Crystal, Symmetry, Functional, Remark, net spin moment [μB per atom]
rhombohedral Sr₃In₄O₉, "R32, #155", r2SCAN, -, 0.00
cubic PaTc₂Sn, "Fm3̄m, #225", r2SCAN, -, 0.00
tetragonal Pd₃Au₂Bi, "P4/mmm, #123", r2SCAN, -, 0.00
orthorhombic ordered GeSe₀.₅S₀.₅, "Pmc2₁, #26", r2SCAN+rVV10, -, 0.00
monoclinic tin(II) phosphite, "Cc, #9", r2SCAN+rVV10, -, 0.00
YAgSn, P63mc, r2SCAN, -, 0.00
hexagonal Zr₅Sn₃C, "P6₃/mcm, #193", r2SCAN+rVV10, -, 0.00
Li2ZnSiS4, Pmn21, r2SCAN, -, 0.00
cubic Rh₂MnGa, "Fm3̄m, #225", r2SCAN, -, 0.00
trigonal Na₆Sr₁₈InRu₅O₃₆, "P3̄, #147", r2SCAN, the magnetic order is undecided, 0.20
monoclinic PbSn₃O₅, "P2₁, #4", r2SCAN, -, 0.00
rhombohedral Nd₂Ga₂Se, "R3̄m, #166", r2SCAN, 4f moments left out, 0.00
orthorhombic K₃TaTe₂Se₂, "Pnma, #62", r2SCAN+rVV10, -, 0.00
orthorhombic Sc₂BiTe, "Pbcm, #57", r2SCAN+rVV10, -, 0.00
monoclinic NbPO₄, "C2/c, #15", r2SCAN, -, 0.00
orthorhombic MgTe₂O₅, "Pbcn, #60", r2SCAN+rVV10, -, 0.00
rhombohedral Bi₂Sb₂Te₃, "R3̄m, #166", r2SCAN+rVV10, -, 0.00
P4O8, C2/c, r2SCAN+rVV10, -, 0.00
orthorhombic Y₃Cu₄Si₄, "Immm, #71", r2SCAN, -, 0.00
layered Li₂MnO₃, -, r2SCAN, -, 0.00
monoclinic Y₄Al₂O₉, "P2₁/c, #14", r2SCAN+rVV10, -, 0.00
orthorhombic PbTi₂O₅, "Pmmn, #59", HSE06, -, 0.00
CuAl5, P4/mmm, r2SCAN, -, 0.00
Na3Mg2F7, I4/mmm, r2SCAN+rVV10, -, 0.00